Calculated properties

TASK on r2SCAN+rVV10 geometries run on 2H-WSe2 (P63/mmc) with Tc on 4.17% of the W sites (6.7×10²⁰ cm⁻³), bulk layered crystal, periodic array of neutral dopants, at the undoped r2SCAN+rVV10 lattice, site symmetry mm2, no spin-orbit coupling (remark: not checked against measurements; another form is close in energy, and other methods may prefer it) finished: theoretical mean energy of the majority-spin Tc d level in the gap (above the valence band edge) = 0.83 eV, theoretical bottom of the majority-spin Tc d level in the gap (above the valence band edge) = 0.67 eV, theoretical top of the majority-spin Tc d level in the gap (above the valence band edge) = 0.90 eV, filling of the majority-spin Tc d level in the gap = 100 %, share on Tc of the majority-spin Tc d level in the gap = 32 %